Formula; Space group; Method; Remark; net spin moment [μ_B/atom]
Zr16BiAs15; Im-3m; DFT-r2SCAN; -; 0.0
Cd₈Hg₃Se₁₂Ta; P1; r2SCAN+rVV10; -; 0.0
IGZO; R3m; HSE06+D3; -; 0.0
LiPPr; P6₃/mmc; r2SCAN+rVV10; 4f moments left out; 0.2
GaMnV₆; R3̄m; DFT-r2SCAN; -; 0.0
MnNiP₂; Pmc2₁; DFT-r2SCAN; -; 0.0
PdAsTe; P213; DFT-r2SCAN; -; 0.0
CuK₃S₂; R3̄c; DFT-HSE06; -; 0.0
BHf₃N₃Y; Pm3̄m; DFT-r2SCAN; -; 0.0
Bi₂CoTb₆; P6̄2m; DFT-r2SCAN; 4f moments left out; 0.4
SrSiF6; R-3m; r2SCAN+U; -; 0.0
Bi₆O₁₂Ru; P1̄; DFT-r2SCAN; -; 0.0
Y2Ti2Co15; R-3m; DFT-r2SCAN; -; 1.1
Cu₃Sc₂Si; P6₃/mmc; DFT-r2SCAN; -; 0.0
TiW17Se36; P-6m2; r2SCAN+rVV10; the magnetic order is undecided; 0.0
NiSb₉Zr₅; P4/n; DFT-r2SCAN; -; 0.0
full-Heusler Fe₂SiTi; -; DFT-r2SCAN; -; 0.0
TiAlGe; Cmcm; DFT-r2SCAN; -; 0.0
Ca4FeZr4Ge7O28; P1; DFT-r2SCAN; the magnetic order is undecided; 0.1
B₂GeNi₅O₁₀; Pnma; r2SCAN+U; -; 0.0
AlIn₂P₃; Imm2; DFT-HSE06; -; 0.0
γ-magnesium orthogermanate; -; r2SCAN+U; -; 0.0
AlBaPt₂; P6₃/mmc; DFT-r2SCAN; -; 0.0
In6Se3S2; R-3m; r2SCAN+rVV10; -; 0.0
Rb₂Sb₂Se₆Sn; P3̄; DFT-r2SCAN; -; 0.0
In₃₁PS₁₆Se₃₂; Cm; HSEsol; -; 0.0
Cu6MnWSe8; F-43m; r2SCAN+rVV10; -; 0.2
(NS2)8(AsF6)7(PF6); C2/m; rev-vdW-DF2; -; 0.0
Al₁₅BGa₃₂O₇₂; P3; DFT-r2SCAN; -; 0.0
Be₂CuGaTe₄; I4̄2m; r2SCAN+rVV10; -; 0.0
BaCl₆Cs₄; R3̄c; r2SCAN+rVV10; -; 0.0
Ba3Mg4Ag4; Immm; DFT-r2SCAN; -; 0.0